Calculated properties

With PBE0-D3(BJ), we obtain for gaseous Ga(OtBu)3 a Ga-O distance (centre to ligand) of 1.768 Å, an intrinsic atomic orbital charge on the central Ga of 1.17 e and a Bader charge on the central Ga of 1.86 e.
With PBEsol ΔSCF on r²SCAN+rVV10 geometries, we obtain for an O atom (bonded to H and C, and to Si of the surface) of intact adsorbed iPrOH on clean Si-Co-Si trilayer-terminated CoSi2(111) (surface concentration Γ = 0.91 nm⁻²) (remark: its lab check passed, but had no case like this) a core-level O 1s binding energy (from the Fermi level, calibrated to one measured line) of 534.02 eV.
Calculations on *Al(CH3)I2 → *Al(CH3)I + *I over Cu(111) with RPBE//rev-vdW-DF2 yield an activation barrier from the adsorbed reactant of 0.05 eV and an energy of the transition state relative to the gas-phase reactant of -0.81 eV.
With r²SCAN with half a core hole, we obtain for an O atom (neighbours Ga at 1.94 Å (which has 5 O), Zn at 2.02 Å (4 O), In at 2.11 Å (5 O), Zn at 2.27 Å (5 O)) in a-InGaZnO4 at a low density of 5.53 g/cm³ (quenched, defect-free, sample ID 4, 1 eV broadening applied, energy calibrant: measured ZnO peak) (remark: such values missed their lab check; a learned potential made the glass) an onset of the O K-edge absorption (where the cross-section reaches 0.25 Mb) of 531.67 eV, a centroid of the O K-edge absorption (over 528 to 548 eV) of 538.66 eV, a peak energy of the O K-edge absorption (1st of 3 peaks) of 533.8 eV, a peak energy of the O K-edge absorption (2nd of 3 peaks) of 535.9 eV and a peak energy of the O K-edge absorption (3rd of 3 peaks) of 541.8 eV.
Calculations on Al in Fm-3m (relaxed (111)[11-2] shear, constant hydrostatic P = 4 GPa, stress and strain measured from the pressurized state) with r²SCAN (remark: past the first instability in r2SCAN) yield a lowest phonon frequency (over a small supercell's wavevectors without the translations, negative if imaginary, at 17.5% shear strain) of -1.72 THz.
Calculations on MoCl5 adsorbed on a full inhibitor layer of acetic acid (bound by AcOH → C2H3O2* + H*; 3.2 per nm²), less one molecule per cell, on pristine C54-TiSi2(001) (1.57 nm² surface unit cell) with r²SCAN+rVV10 (remark: not checked against measurements; the slab has a lower form) yield a molecular adsorption energy (negative if bound) of -4.09 eV.
With DD-r²SCAN, we obtain for the point defect Pt_Si in β-Si3N4 (most favourable atomic arrangement for each defect charge) (remark: not checked against measurements) a transition level above valence band (+1/0) of 1.34 eV, a pressure coefficient of the transition level's height above the valence band (+1/0) of 0 meV/GPa and a pressure coefficient of the transition level's depth below the conduction band (+1/0) of 14 meV/GPa.
Calculations on the point defect S_Si in Si (q = +2, without phonon-carrier scattering) with HSE06 (partly with r²SCAN force constants) + T-matrix and Boltzmann transport (remark: the same calculation in r2SCAN missed its lab check on dopants that give free carriers; from a small supercell, whose images affect the defect strongly) yield a lattice thermal conductivity at 300 K (1e17 defects/cm³) of 174 W/(m K), a lattice thermal conductivity at 300 K (1e18 defects/cm³) of 173 W/(m K), a lattice thermal conductivity at 300 K (1e19 defects/cm³) of 167 W/(m K), a lattice thermal conductivity at 300 K (1e20 defects/cm³) of 133 W/(m K) and a lattice thermal conductivity at 300 K (1e21 defects/cm³) of 71.3 W/(m K).
Calculations on a dangling bond of C3≡Si• type near the SiO2/4H-SiC(11-20) interface (0.8 Å into the 4H-SiC from interface 2, total charge 0, reaction: Si-H → bare Si + H in a nearby bond) with HSE06 + transition-state theory with a kT/h prefactor (remark: one path at one site in one model; the bonds that change differ from those named; an end point may not be fully relaxed; a higher saddle may be missing; more than one step, with one saddle converged; this method missed its lab check) yield a log10 of the zero-point-corrected forward rate per second (at 125 °C) of -39.8 and a log10 of the zero-point-corrected forward rate per second (at 400 °C) of -18.1.
With PBEsol ΔSCF on r²SCAN+rVV10 geometries, we obtain for a surface Ni atom (bonded to 6 Al and 4 Ni, and to Si of the adsorbate; 0.1 Å below the adsorbate-free surface's top heavy atom) beside reacted SiBr4 (split into Br3Si (on Al and Ni) and Br (on Al and Ni)) on bare NiAl(110) surface (surface concentration Γ = 1.08 nm⁻²) (remark: its lab check passed, but had no case like this; other products may be lower) a core-level Ni 2p3/2 binding energy (from the Fermi level, calibrated to one measured line) of 853.42 eV and a core-level Ni 2p3/2 binding-energy shift (relative to the substrate's own line) of 0.55 eV.
With r²SCAN, we obtain for Mo substituting for Si at the coincidence interface of tetragonal MoSi2(110) with Si-terminated 3C-SiC(111) (one antisite atom per 0.71 nm², matched at 4:9 surface cells, rotated by 0.1°, SiC strained by -2% and -2.3%) (remark: this method missed its lab check; an idealized interface, with no sites tried inside the SiC) a Rice-Wang change in the work of separation per antisite atom (negative if embrittling) (antisite atom on the MoSi2 fracture surface) of 0.50 eV and a change in the work of separation per area (antisite atom on the MoSi2 fracture surface) of 0.11 J/m².
Calculations on polar orthorhombic Hf0.5Zr0.5O2 (space group 29) with cation-site Cd at 9.38% and compensating O vacancies on 4.69% of the O sublattice (relaxed lattice parameters and positions (zero stress), one Zr15Hf14Cd3O61 SQS, no configurational averaging) with HSE (remark: not checked against measurements; the polar phase is strongly distorted; a more distorted form of the stress-free polar phase is lower) yield a Hill bulk modulus of 191 GPa and a Hill shear modulus of 73 GPa.